compound; symmetry; case; theory; remark; calculated band gap [eV]; expt.
monoclinic CdHgMg₄S₂Te₃Se; No. 8; 2/2 superlattice; HSE06; -; 1.43; -
SrYO2Br; I4mm; -; PBEsol; -; 2.36; -
ZrTiNi2Pd2; Cmm2; 2 + 2 superlattice; PBEsol; -; 0.00; -
Li2GeSe3; Cc; -; TM; -; 1.97; -
tetragonal TaTiSi; No. 125; 2/2 superlattice; HSE06; -; 0.00; -
monoclinic TiNbPt₂Si₂; No. 14; 2/2 superlattice; r2SCAN; -; 0.00; -
Sr2La2CoRh; C2/m; 2 + 2 superlattice; PBEsol; -; 0.00; -
Ni₃GaTe₂; -; ultrathin sheet, bilayer, one layer rotated by 180°, Te directly above Ni; rMS-RPBEl; -; 0.00; -
D019 Ti₃Al; -; -; PBEsol; -; 0.00; band gap = 0 eV (metallic, no gap)
trigonal TaNbCrMoC₂; No. 156; 2/2 superlattice; PBEsol; -; 0.00; -
monoclinic SrCaVO₃; No. 10; 1/1 superlattice; HSE06; not the ground state; 1.79; -
Sc4RuCo; I422; -; HISS; -; 0.00; -